Formula; Space group; Case; Method; Remark; Result
V_As near the Al₂O₃/In₀.₅Ga₀.₅As(110) interface; -; 3.1 Å into the In0.5Ga0.5As from interface 1, the upper (110) face of In0.5Ga0.5As against Al2O3, at a site bonded to 2 Ga + 2 In; TASK; "one site in one model; not converged with the cell's size; the same calculation in HSE06 missed its lab check"; defect effective U parameter centered on charge state +2 -0.76 eV
amorphous In-Ga oxide (In:Ga = 1:5); -; "Ga atom (bonded to 5 O; 3.24 Å from the defect) at interstitial H (charge -1; as H on metal; nearest metals Ga at 1.7 Å, Ga at 1.8 Å, Ga at 2.7 Å, Ga at 3.2 Å and Ga at 3.2 Å)"; LAK on r²SCAN geometries; "such values missed their lab check; a learned potential made the glass; usually not the lowest form at this charge"; ⁷¹Ga quadrupolar coupling constant C_Q 18.3 MHz
Sn on Ga's site with added F near the interface of amorphous HfO2 on amorphous InGaZnO4; -; 2.9 Å into the amorphous InGaZnO4 from interface 1; r2SCAN meta-GGA; "one site in one model; its depth differs with its charge; not checked against measurements"; "E_reaction (passivation, F₂ reservoir) at E_F = E_midgap of amorphous InGaZnO₄, negative for exothermic -2.32 eV; defect passivation energy using HF precursor, 1/2 H₂ released, mid-gap Fermi level of amorphous InGaZnO₄ (negative = energy released) 0.49 eV"
clean TiC(100) surface; -; ordered monolayer of the thiol C10H5F17S (R-SH → RS* + ½ H2, R = 1H,1H,2H,2H-perfluorodecyl), 2.68 molecules per nm², 1 per cell; rev-vdW-DF2; this kind of calculation missed its lab check; monolayer thickness d between the uppermost atoms of the uncoated substrate and of the molecules, neglecting H 11.4 Å
uncovered (110) face of molybdenum; -; "band of the skeletal bend at CH bonded to two C and three Mo (the 3rd highest in wavenumber of 5 such; one mode per cell) at the reacting site after the step Pt(MeCp)Me3 → Pt(MeCp)Me2* + Me*, 1.1 nm² cell"; r²SCAN+rVV10; "such values missed their lab check in r2SCAN+rVV10; other bonds also changed, which the equation doesn't show; the product may have lower forms"; "vibrational frequency in the harmonic approximation 441 cm^-1; ω_harm (D in place of H) 408 cm^-1"
ZnSe; F4̄3m; Cu_i at the Zn-terminated core of the 30° Shockley partial, Burgers vector 1/6⟨112⟩, line along ⟨110⟩, glide plane (111), core structure: glide set, unreconstructed, one defect per 16.0 Å of line; HSE06 on r²SCAN geometries; "not checked against measurements; includes the potential of a charged line, which depends on the cell"; (+1/-1) transition level above the bulk valence band maximum for the defect at the dislocation core 1.57 eV
Ge/Sn co-doped tetragonal ZrO₂ (P42/nmc) with 3.12% Ge and 3.12% Sn on the cation sites; -; stress-free, one quasi-random Zr30GeSnO64 cell; DFT-LDA; not checked against measurements; direction-averaged optical permittivity 5.54
wurtzite AlN with 8.33% Ga and 8.33% Gd on the cation sublattice; -; stress-free, one quasi-random Al40Ga4Gd4N48 cell, lowest unconstrained path found for polarization reversal in 48 formula units; DFT-LDA; not checked against measurements; switching barrier E_b 80.2 meV per formula unit